Computed values

We ran HSE06 ΔSCF on r2SCAN+rVV10 geometries on an O atom (in a molecule with no bond to the surface; bonded to C and Si; one of 3 alike) of intact adsorbed Si(nPr)(OMe)3 on α-cristobalite SiO2(101) with 2.4 OSiMe3 and 2.4 OH per nm² (coverage 0.61 per nm²) (remark: its lab check passed, but had no case like this; one of several forms of this termination) and found that its O 1s binding energy (referenced to the vacuum level of the adsorbate-free surface, calibrated to one measured line) is 537.34 eV and its O 1s BE shift from the substrate signal is 0.11 eV.
When a surface O atom (bonded to H and Hf, and to Zr of the adsorbate; 1.5 Å below the adsorbate-free surface's top heavy atom) beside the adsorbed product of the step O-H* + ZrCl4 → O-ZrCl3* + HCl on amorphous HfO₂ surface at a coverage of 6.7 OH per nm² (adsorption density 0.84 nm⁻²) is calculated with r2SCAN ΔSCF on r2SCAN+rVV10 geometries (remark: its lab check passed, but had no case like this; one small patch, and a learned potential made the glass; the product may have lower forms), the O 1s binding energy (referenced to the vacuum level of the adsorbate-free surface, calibrated to one measured line) is 536.53 eV, the O 1s BE shift from the substrate signal is 2.18 eV, the O 1s XPS shift due to initial-state effects, measured from the substrate's own peak is 1.22 eV and the O 1s final-state shift vs. the substrate line is 0.96 eV.
When a surface O atom (bonded to H and Zn, and to Hf of the adsorbate; donating an H bond to O; 0.1 Å below the adsorbate-free surface's top heavy atom) beside the adsorbed product of the step O-H* + Hf(NMe2)4 → O-Hf(NMe2)3* + HNMe2 on hydroxylated wurtzite-phase ZnO(10-10) carrying 3.0 terminal and 3.0 bridging OH with 3.0 co-adsorbed H₂O per nm² (adsorption density 0.75 nm⁻²) is calculated with HSE06 ΔSCF on r2SCAN+rVV10 geometries (remark: its lab check passed, but had no case like this; the product may have lower forms), the O 1s binding energy (referenced to the vacuum level of the adsorbate-free surface, calibrated to one measured line) is 535.52 eV and the O 1s BE shift from the substrate signal is 0.57 eV.
We ran PBEsol ΔSCF on r2SCAN+rVV10 geometries on a surface O atom (bonded to 3 Zr, and to Si of the adsorbate; 1.1 Å below the adsorbate-free surface's top heavy atom) beside intact adsorbed SiH2(NHtBu)2 on ZrO₂(-111) (monoclinic, hydroxylated, bridging OH at 4.5 nm⁻²) (adsorption density 0.75 nm⁻²) (remark: its lab check passed, but had no case like this; a bond of the surface opens) and found that its O 1s binding energy (referenced to the vacuum level of the adsorbate-free surface, calibrated to one measured line) is 535.40 eV and its O 1s BE shift from the substrate signal is 0.57 eV.